Calculated properties

Pb5S3Se2 (C2/m)
functional: SCAN
calculated widest gap near the Fermi level: 0.636 eV
calculated gap between filled and empty levels: 0.636 eV